Simulation summary

At the r2SCAN+rVV10 level, the reaction Zr* + F* + SiCl4(g) → ZrCl* + SiFCl3(g) at a top Zr atom (originally bonded to 6 F; already out on the surface, 6.4 Å from its lattice site) on fluorinated monoclinic ZrO2(-111), with 18.0 F per nm² (in a rebuilt form of the surface, 1.33 nm² cell) (remark: not checked against measurements; the surface has many rebuilt forms, and lower ones may exist; the surface is metastable, as it has a lower form) shows a reaction energy of the ligand uptake step of -0.32 eV.